With optB88-vdW//rev-vdW-DF2, we obtain for the CHCHCHCCCO* fragmentation step giving CHCHCHCC* + CO* on an Ru(10-11) slab (remark: not checked against measurements) a ΔE<sub>rxn</sub> (species adsorbed separately) of -1.00 eV.